LuOF⁺ → F⁺ + LuO in the gas phase by ωB97M-V//ωB97X-D3(BJ) (remark: not checked against measurements) → reaction energy for dissociation at 0 K 14.83 eV
HCOCl⁺ → Cl⁺ + HCO in the gas phase by ωB97M-V//ωB97X-D3(BJ) (remark: not checked against measurements) → reaction energy for dissociation at 0 K 5.21 eV
the gas-phase dissociation TiF(NMe2)⁺ → TiF + NMe2⁺ by ωB97M-V//ωB97X-D3(BJ) (remark: not checked against measurements; unsure, as CCSD(T) disagrees; a ground state's spin is unsure; the ion is taken intact, though it has a lower isomer) → reaction energy for dissociation at 0 K 5.77 eV
the gas-phase dissociation AgCl(CNMe)⁺ → AgCl + CNMe⁺, CNMe: methyl isocyanide by ωB97M-V//ωB97X-D3(BJ) (remark: not checked against measurements) → reaction energy for dissociation at 0 K 3.88 eV